Mg4LaIr2 (P4_2/mnm) / PET-OMat-S (machine-learned potential) / Voigt–Reuss–Hill shear modulus 28.81 GPa / E_VRH 76.48 GPa / stiffness matrix element C11 101.4 GPa / stiffness matrix element C12 45.09 GPa / stiffness matrix element C13 68.90 GPa / stiffness matrix element C33 106.2 GPa
MnFe5CoNi (Immm), neutral Ni-on-Co antisite (Ni_Co), 32-site supercell / DFT (r2SCAN) / avg. 1NN radial relaxation around the defect (+ outward, − inward) 0.017 Å / greatest distance moved by any host atom 0.017 Å
V4W3Cr (P4/mmm), (110) slab, 10.7 Å thin film / hybrid DFT (HSE06) / work function φ 4.92 eV
L12 PtNi3 (Pm-3m) / DFT (r2SCAN) / total magnetic moment per atom 0.71 μB per atom [experiment: saturation moment per atom 0.38 μB (Cu3Au type (L1_2), ordered, annealed, ordered; extrapolated to 0 K)]
LuNbO4 (C2/m), (110) surface, 11.3 Å film / CHGNet 0.3.0+D3(BJ) (machine-learned potential) / γ_surf 0.74 J m-2
CaTi2WO8 (C2/m), (100) slab, 10.5 Å thin film / hybrid DFT (HSE06) / γ_surf 0.60 J m-2
FeCo2Pt (I-4m2) / PET-OMat-S (machine-learned potential) / volume per atom 12.4 Å3/atom
Mg3WPt12 (P4/mmm), Sn substitutional on Mg (Sn_Mg) (site 1 of 2), sublattice concentration 1/6 / hybrid DFT (HSE06) (remark: doubtful) / substitution energy E_sub 0.33 eV